First-principles data

We ran DFT (r2SCAN) on halite-type Al<sub>0.67</sub>Sc<sub>0.33</sub>N with gadolinium replacing 8.33% of the host cations (0 GPa, Al<sub>28</sub>Sc<sub>16</sub>Gd<sub>4</sub>N<sub>48</sub> quasirandom supercell, single configuration) (remark: not checked against measurements) and found that its a lattice parameter is 4.324 Å. We ran PBE0-D3(BJ) on gaseous GeMe2(OH)2 and found that its magnitude of the dipole moment is 0.78 D, its energy of the highest occupied molecular orbital is -8.17 eV, its calculated frontier orbital energy gap is 7.74 eV, its E<sub>ZPVE</sub> is 264.9 kJ/mol, its standard entropy S° at 298 K is 380 J/(mol K) and its wavenumber of the strongest IR-active mode in the harmonic approximation is 688 cm⁻¹. When Rh<sub>7</sub>Lu<sub>4</sub>Ge<sub>6</sub> [#229] (geometry optimized at the r²SCAN level) is calculated with DFT (r2SCAN), the ballistic conductance per unit area across the (001) plane is 0.324 ×10¹⁵ S/m², the ballistic conductance per unit area across the (110) plane is 0.342 ×10¹⁵ S/m² and the ballistic conductance per unit area across the (111) plane is 0.345 ×10¹⁵ S/m². We ran HSE06 on r²SCAN geometries on an In atom (bonded to 4 O and 1 H; to 5 O without the defect; 2.05 Å from the defect) at an O vacancy holding one H (charge -1; as H on metal; the missing O was bonded to 2 In, 1 Ga and 1 Zn; nearest metals In at 2.1 Å, Zn at 2.1 Å, Ga at 2.1 Å, In at 2.2 Å and Zn at 3.3 Å) in amorphous In-Ga-Zn oxide (In:Ga:Zn = 2:1:3) (remark: such values missed their lab check, which had only other elements; a learned potential made the glass; metals trap two of the electrons, and in HSE06 such forms are almost never as stable as charge +1; includes a lasting rearrangement of the glass) and found that its ¹¹⁵In nuclear quadrupole coupling constant (C_Q) is -354 MHz. When the O<sub>2</sub> interstitial in amorphous Ga-Zn oxide with a cation ratio of Ga:Zn = 2:1 (at the edge of a void, settling at charge 0 as a triplet O<sub>2</sub> molecule attached by a 2.34 Å O–Zn bond, the remaining O having zero metal coordination) is calculated with hybrid DFT (HSE06) (remark: a learned potential made the glass; not checked against measurements, and a related check on crystals missed; one site in one model), the double acceptor level (-/2-) below E<sub>c</sub> is 0.67 eV. We ran PBEsol ΔSCF on r²SCAN geometries on an O atom (bonded to 5 Hf at 2.24 to 2.70 Å; 4.3 Å into the amorphous HfO2 from the electrode's outer plane) in a stack of TaN(001)/a-HfO<sub>2</sub>/TaN(001) stack (remark: atoms' shifts narrowly missed their lab check; one small model of the interface; the shift's zero is unsure by a few tenths of an eV) and found that its O 1s BE shift (reference: mean peak position in amorphous HfO<sub>2</sub>, 3–5.5 Å from the metal) is -0.04 eV, its O 1s ΔBE (initial state only, vs. the a-HfO<sub>2</sub> average taken 3–5.5 Å from the metal) is 0.20 eV and its ΔBE(O 1s) from final-state screening (vs. a-HfO<sub>2</sub> average at 3–5.5 Å from the metal) is -0.24 eV. We ran r²SCAN + SOC + Boltzmann transport with a constant relaxation time on NiYB<sub>4</sub> [#139] (geometry optimized at the r²SCAN level) (remark: the same calculation in r2SCAN missed its lab check on Hall coefficients for a constant mean free path; a component's sign depends on the scattering that is assumed) and found that its ordinary low-field Hall coefficient R<sub>H</sub> for B ∥ a at 295 K (negative for electrons) is 2.52 ×10⁻¹⁰ m³/C, its weak-field ordinary Hall constant at 295 K for a c-axis field (positive if hole-like) is -12.1 ×10⁻¹⁰ m³/C and its ordinary R<sub>H</sub> at 295 K (low-field limit, directional average, negative if electron-like) is -2.35 ×10⁻¹⁰ m³/C. When Ru on Ti's site in TiAl3 [I4/mmm] (rich limits set by the pure elements or spontaneous vacancies, ignoring other compounds) is calculated with PBEsol on r²SCAN geometries (remark: not checked against measurements), the solution energy of Ru under Ti-rich conditions, relative to bulk Ru is 0.17 eV and the solution energy of Ru under Al-rich conditions, relative to bulk Ru is -1.44 eV. When an O atom (bonded to 2 In, 1 Ga and 1 Zn; 2.66 Å from the defect) at an O vacancy holding one H (charge +1; as H on metal; the missing O was bonded to 1 Ga and 2 Zn; nearest metals Ga at 1.8 Å, Zn at 2.0 Å, Zn at 2.3 Å, Zn at 2.9 Å and Zn at 3.2 Å) in amorphous In-Ga-Zn oxide (In:Ga:Zn = 5:1:3) is calculated with DFT (r2SCAN) (remark: such values missed their lab check; a learned potential made the glass; the sign means little, as η is near 1), the C_Q (e²qQ/h) of ¹⁷O is 1.59 MHz and the η<sub>Q</sub> is 0.99. We ran hybrid DFT (HSE06) on an O atom (bonded to 1 Ga at 1.83 Å and 1 Hf at 1.94 Å with an angle of 161°; 1.0 Å into the amorphous HfO2 from the interface at the Ga face (0001) of GaN) in a stack of HfO<sub>2</sub>-covered GaN(0001) (remark: one small model of the interface) and found that its IAO atomic charge of oxygen in the electronic ground state is -0.77 e. We ran r²SCAN+rVV10 on the etch step (*Ge)2(*GeH)GeF + HF(g) + HF(g) → (*Ge)2GeF2 + *GeH2 + HF(g) (HF breaking the Ge-Ge dimer bond, with a second HF as the proton's relay) on Ge(100)-(2×1), with one H on each dimer atom (1.28 nm² cell) (remark: not checked against measurements) and found that its E<sub>coads</sub> (both molecules before reaction, negative when bound) is -0.98 eV, its ΔE (separated reactants → separated products) is -0.67 eV, its ΔE (separated reactants → adsorbed products) is -1.14 eV and its desorption energy E<sub>des</sub> of the volatile product is 0.47 eV. We ran ωB97M-V//r²SCAN+rVV10 on atomic F adsorbed on Si(100)-(2×1), with one F on each dimer atom (coverage 0.85 per nm²) (remark: not checked against measurements; a bond of the surface opens) and found that its E<sub>ads</sub> (negative for stable adsorption) is -3.95 eV and its adsorption energy with respect to 1/2 F<sub>2</sub>(g) is -3.13 eV. When a surface Hf atom (bonded to 6 O, and to O of the adsorbate; 1.3 Å below the adsorbate-free surface's top heavy atom) beside intact adsorbed CO2 on pristine (-111) facet of m-HfO<sub>2</sub> (adsorbed at an areal density of 0.76/nm²) is calculated with r²SCAN ΔSCF on r²SCAN+rVV10 geometries (remark: its lab check passed, but had no case like this; its calibration, in a metal, may not carry over; less sure for a transition metal in a compound), the Hf 4f7/2 core-electron binding energy (CEBE) from the adsorbate-free substrate's vacuum level on a scale anchored to one measured line is 21.69 eV. We ran DFT (r2SCAN) on an O atom (bonded to 2 In and 2 Zn; 3.15 Å from the defect) at interstitial H (charge +1; as a hydroxyl; nearest metals Zn at 2.3 Å, In at 2.7 Å, Zn at 2.7 Å, Zn at 2.8 Å and In at 2.8 Å) in amorphous InZnO_x (In/Zn = 1/3) (remark: such values missed their lab check; a learned potential made the glass) and found that its C_Q (e²qQ/h) of ¹⁷O is 3.56 MHz and its η<sub>Q</sub> is 0.30. When [WO(O<sub>2</sub>)(OH)<sub>2</sub>(H<sub>2</sub>O)<sub>2</sub>] in water (pentagonal bipyramidal, singlet, ligand bound by 2 O; ligand, in any protonation state: peroxide) is calculated with ωB97M-V/SMD//B3LYP-D4 with 12 explicit outer waters, the intrinsic atomic orbital charge summed over the explicit outer waters is 0.19 e. When AlN(0001) with 8.0 × 10¹⁴ HF/cm² adsorbed on an initial termination of 75% Al–NH<sub>2</sub> and 25% Al–NH<sub>3</sub> (lateral cell area of 1.00 nm²) is calculated with r²SCAN+rVV10 (remark: the polar slab has an unscreened field), the mean Bader charge of added F bonded to 1 Al is -0.89 e and the mean F-Al bond distance for added F coordinated to 1 Al is 1.690 Å. When Ti-doped InGaZnO<sub>4</sub> (R3m, 25% of In sites substituted, 3.1×10²¹ cm⁻³) (Ga/Zn layer-ordered crystal, periodic neutral dopants, pristine r2SCAN cell, no SOC) is calculated with TASK on r²SCAN geometries (remark: not checked against measurements; one dopant per cell can't show mixed charge states; dopant states pin the Fermi level, so the carrier count is an estimate), the ratio of free-electron concentration to dopant concentration is 0.06. When the reaction O-H* + (O)2HfCl2* → (O)3HfCl* + HCl (later ligand exchange; following O-H* + HfCl4 → O-HfCl3* + HCl and then O-H* + O-HfCl3* → (O)2HfCl2* + HCl; the grafted Hf is bonded to two O and one OH of the surface) on non-crystalline SiO<sub>2</sub> with 4.1 surface OH per nm² (1.45 nm² slab cell) is calculated with transition-state theory on rev-vdW-DF2//r²SCAN+rVV10 (remark: r2SCAN+rVV10 missed its lab check on barriers; one patch of a glass that a learned potential made; the products lie above the transition state), the log₁₀ of the first-order rate constant for barrier crossing at 100 °C, in s⁻¹ is 2.7, the log₁₀ of the first-order rate constant for barrier crossing at 200 °C, in s⁻¹ is 5.0, the log₁₀ of the first-order rate constant for barrier crossing at 300 °C, in s⁻¹ is 6.4 and the log₁₀ of the first-order rate constant for barrier crossing at 400 °C, in s⁻¹ is 7.5. When the sixth transition state in the aqueous cleavage of the Si-N bond of Si(NH2)3-N(SiH3)2 (a cluster model of silicon nitride) by HF with acetic acid (3 further explicit waters, etchant at 1 mol/L, its parts already together, associative path; at this point: Si-N breaks) is calculated with B3LYP-D4/C-PCM, the internuclear distance of the scissile Si–N bond to the leaving group is 2.474 Å and the magnitude of the unstable-mode frequency is 102 cm⁻¹. We ran RPBE on Cu at the (10-11)[1-210] symmetric tilt grain boundary in hcp Ru (solute coverage 1.52 atoms/nm²) (remark: the same calculation in r2SCAN missed its lab check) and found that its most negative segregation energy among the sites, from the most stable site in bulk Ru (negative = attractive) is -0.47 eV. We ran DFT (r2SCAN) on an O atom (bonded to 3 In and 1 Zn; 2.71 Å from the defect) at an O vacancy holding one H (charge +1; as H on metal; the missing O was bonded to 4 In; nearest metals In at 1.9 Å, In at 2.2 Å, In at 2.5 Å, Zn at 2.9 Å and In at 2.9 Å) in amorphous InZnO_x (In/Zn = 1/2) (remark: such values missed their lab check; a learned potential made the glass) and found that its C_Q (e²qQ/h) of ¹⁷O is 2.96 MHz and its η<sub>Q</sub> is 0.56. When a C atom (in C8H11O2Si; bonded to 2 C and Si) of the adsorbed product of the step O-H* + SiPh(OMe)3 → O-SiPh(OMe)2* + MeOH on surface-hydroxylated (0001) α-Al<sub>2</sub>O<sub>3</sub> (areal density of bridging OH = 15.3 nm⁻²) (adsorbed at an areal density of 0.73/nm²) is calculated with r²SCAN ΔSCF on r²SCAN+rVV10 geometries (remark: its lab check passed, but had no case like this; the product may have lower forms), the C 1s core-electron binding energy (CEBE) from the adsorbate-free substrate's vacuum level on a scale anchored to one measured line is 288.79 eV. We ran PBEsol on HSE06 geometries on the Au<sub>Si</sub> defect in β-Si<sub>3</sub>N<sub>4</sub> (charge -2, spin 1/2, about C1 symmetry, nucleus: N with 2 Si at 1.65 Å and 1 Au at 2.04 Å, 2.04 Å from the atom with the most spin) and found that its isotropic hyperfine parameter A<sub>iso</sub> of ¹⁴N is 13.1 MHz, its axial part b of the ¹⁴N hyperfine interaction (A∥ = a<sub>iso</sub> + 2b) is 4.17 MHz, its ¹⁴N quadrupole coupling constant e²qQ/h is -2.04 MHz and its N↑ − N↓ in the atom's Voronoi cell is 0.090 electrons. When CH<sub>2</sub>CHCC on Al/Ir-terminated IrAl(110) is calculated with r²SCAN+rVV10//rev-vdW-DF2 (remark: the same calculation in rev-vdW-DF2 missed its lab check), the formation energy with CH<sub>4</sub>(g) and H<sub>2</sub>(g) as reference states is 5.55 eV.